First-principles data

formula  system  theory  remark  result
gas-phase insertion NbH3Cp2 + SiH2 → NbH2(SiH3)Cp2  -  PBE0-D3(BJ)//ωB97X-D3(BJ)  the same calculation in ωB97M-V missed its lab check on transition metals' reaction enthalpies  ΔHr(T = 298 K) -292.0 kJ mol⁻¹
gas-phase protolysis Rh(Me-amd)(CO)2 + HCl → RhCl(CO)2 + HMe-amd  HMe-amd: N,N'-dimethylacetamidine, Me-amd: N,N'-dimethylacetamidinate  r²SCAN-D4//ωB97X-D3(BJ)  the same calculation in ωB97M-V missed its lab check on transition metals' reaction enthalpies  ΔHr(T = 298 K) 51.4 kJ mol⁻¹
gas-phase ligand exchange Al(CH3)2Cl + Al(CH3)2Cl → Al(CH3)Cl2 + Al(CH3)3  -  CCSD(T)//ωB97X-D3(BJ)  not checked against measurements  ΔHr(T = 298 K) 16.3 kJ mol⁻¹
gas-phase addition of H2 to WO2Cl2 to form WH(O)(OH)Cl2  -  CCSD(T)//ωB97X-D3(BJ)  not checked against measurements  ΔHr(T = 298 K) 51.6 kJ mol⁻¹
insertion reaction MoF6 + SiCl2 → Mo(SiCl2F)F5 in the gas phase  -  PW6B95-D3(BJ)//ωB97X-D3(BJ)  the same calculation in ωB97M-V missed its lab check on transition metals' reaction enthalpies; a species has a lower, rearranged form  ΔHr(T = 298 K) -189.7 kJ mol⁻¹
the gas-phase silylation TaF5 + Si2H6 → Ta(SiH3)F4 + SiH3F  -  r²SCAN-D4//ωB97X-D3(BJ)  not checked against measurements  ΔHr(T = 298 K) 57.8 kJ mol⁻¹
the gas-phase reaction Co(Me-amd)2 → Co(CH3NC(CH3)N)(Me-amd) + CH3  Me-amd: N,N'-dimethylacetamidinate  r²SCAN-D4//PBE0-D3(BJ)  not checked against measurements; a ground state's spin is unsure  ΔHr(T = 298 K) 242.7 kJ mol⁻¹
the gas-phase reaction Hf(N(CH3)2)3Cp → Hf(N(CH3)2)2(CH3N)Cp + CH3  -  optB88-vdW//PBE0-D3(BJ)  not checked against measurements  ΔHr(T = 298 K) 304.4 kJ mol⁻¹
gas-phase reaction GaMe2(StBu) → GaMe2(SH) + Me2C=CH2  -  PBE0-D3(BJ)  not checked against measurements  298 K reaction enthalpy 73.0 kJ mol⁻¹; molar reaction entropy Δ_rS_m at 298 K and 1 bar 190 J/(mol K)
BBr3 + AlCl3 → BBr2Cl + AlBrCl2 (gas-phase ligand exchange)  -  PBE0-D3(BJ)//ωB97X-D3(BJ)  not checked against measurements  ΔHr(T = 298 K) -10.4 kJ mol⁻¹
abstraction reaction AlF3 + SiCl3 → AlF2 + SiCl3F in the gas phase  -  r²SCAN-D4//ωB97X-D3(BJ)  -  ΔHr(T = 298 K) 4.0 kJ mol⁻¹
the gas-phase abstraction VOCl3 + SiH3 → VOCl2 + SiH3Cl  -  CCSD(T)//ωB97X-D3(BJ)  the same calculation in ωB97M-V missed its lab check on transition metals' reaction enthalpies  ΔHr(T = 298 K) -136.8 kJ mol⁻¹
NbF5 + SiH(CH3)3 → NbHF4 + SiF(CH3)3 (gas-phase ligand exchange)  -  PW6B95-D3(BJ)//ωB97X-D3(BJ)  not checked against measurements  ΔHr(T = 298 K) 5.6 kJ mol⁻¹
the gas-phase reaction SiHMe3 → SiMe2 + CH4  -  r²SCAN-D4//PBE0-D3(BJ)  -  298 K reaction enthalpy 234.9 kJ mol⁻¹
gas-phase abstraction Ru(C2H5)Cp(CO)2 + OH → Ru(CH3CH)Cp(CO)2 + H2O  -  PW6B95-D3(BJ)//ωB97X-D3(BJ)  the same calculation in ωB97M-V missed its lab check on transition metals' reaction enthalpies  ΔHr(T = 298 K) -87.1 kJ mol⁻¹
the gas-phase reaction Ir(C5Me5)(CO)2 + H2 → IrH(CO)2 + C5Me5H  -  ωB97M-V//PBE0-D3(BJ)  not checked against measurements  298 K reaction enthalpy 220.0 kJ mol⁻¹; Gibbs free energy of reaction at 298 K and 1 bar 196 kJ mol⁻¹; Gibbs free energy of reaction at 500 K and 1 bar 180 kJ mol⁻¹; Gibbs free energy of reaction at 700 K and 1 bar 165 kJ mol⁻¹
abstraction reaction RhH(CO)4 + CH3 → Rh(CO)4 + CH4 in the gas phase  -  r²SCAN-D4//ωB97X-D3(BJ)  the same calculation in ωB97M-V missed its lab check on transition metals' reaction enthalpies  ΔHr(T = 298 K) -141.4 kJ mol⁻¹
gas-phase reaction AsH3 + H2O → AsH2(OH) + H2  -  CCSD(T)//PBE0-D3(BJ)  not checked against measurements  298 K reaction enthalpy 51.1 kJ mol⁻¹
gas-phase reaction Sc(N(CH3)2)3 → Sc(N(CH3)2)2 + N(CH3)2  -  r²SCAN+rVV10//PBE0-D3(BJ)  not checked against measurements  ΔHr(T = 298 K) 338.5 kJ mol⁻¹
gas-phase reaction Ti(CH3)2Cp2 → Ti(CH3)Cp2 + CH3  -  optB88-vdW//PBE0-D3(BJ)  -  ΔHr(T = 298 K) 195.6 kJ mol⁻¹
gas-phase protolysis Ir(EtCp)(cod) + N2H4 → Ir(NH2NH)(cod) + EtCpH  EtCpH: 1-ethylcyclopentadiene, cod: 1,5-cyclooctadiene  PW6B95-D3(BJ)//ωB97X-D3(BJ)  the same calculation in ωB97M-V missed its lab check on transition metals' reaction enthalpies  ΔHr(T = 298 K) 149.6 kJ mol⁻¹
gas-phase reaction SnH3(OMe) → SnH2 + MeOH  -  CCSD(T)//PBE0-D3(BJ)  not checked against measurements  298 K reaction enthalpy 87.5 kJ mol⁻¹
gas-phase reaction Al(N(CH3)2)2Br → Al(N(CH3)2)2 + Br  -  ωB97M(2)//PBE0-D3(BJ)  not checked against measurements  ΔHr(T = 298 K) 441.2 kJ mol⁻¹
gas-phase reaction Ba(Me-amd)2 + H2O → Ba(OH)(Me-amd) + HMe-amd  Me-amd: N,N'-dimethylacetamidinato  PBE0-D3(BJ)  not checked against measurements  298 K reaction enthalpy 11.5 kJ mol⁻¹; molar reaction entropy Δ_rS_m at 298 K and 1 bar 35 J/(mol K)